Calculated properties

Formula; System; Method; Remark; Result
B_Si defect 2.6 Å beneath the Si-terminated MnP-type RhSi(011) surface; unit cell with b < a < c; BEEF-vdW on rescaled rev-vdW-DF2 geometries; the same calculation in rev-vdW-DF2 missed its lab check on pure metals; "substitution energy (B taken from gaseous BH3 minus 3/2 H2, Si returned to solid Si) 0.93 eV; segregation energy (from the like site 4.2 Å deep, negative if this site is favored) -0.06 eV"
C substituting for one Si atom at a depth of 2.8 Å in Si/Ti-terminated C54-TiSi2(131); off-site relaxation of C, indices for a cell with a < b < c; BEEF-vdW on rescaled rev-vdW-DF2 geometries; the same calculation in rev-vdW-DF2 missed its lab check on pure metals; "substitution energy (C taken from gaseous CH4 minus 2 H2, Si returned to solid Si) 3.88 eV; segregation energy (from the like site 4.6 Å deep, negative if this site is favored) -0.34 eV"
B in place of one Rh atom 1.2 Å below the Rh(110) surface; B relaxes off the site; rev-vdW-DF2; this method missed its lab check on pure metals; "substitution energy (B taken from gaseous BH3 minus 3/2 H2, Rh returned to solid Rh) -0.98 eV; segregation energy (from the like site 5.2 Å deep, negative if this site is favored) -0.90 eV"
Al-doped Ru(10-10) (one substitutional Al in the topmost layer); -; r2SCAN+rVV10 on rescaled rev-vdW-DF2 geometries; the same calculation in rev-vdW-DF2 missed its lab check on pure metals; "substitution energy (Al taken from solid Al, Ru returned to solid Ru) -1.96 eV; segregation energy (from the like site 4.6 Å deep, negative if this site is favored) -1.29 eV"